DFT results

Crystal & Method & Remark & Calculated insulator gap [eV] \\
\hline
amorphous Al0.6Si0.4O1.03N0.44 on GaN & dielectric-dependent PBE0 & a learned potential made the glass & 6.299 \\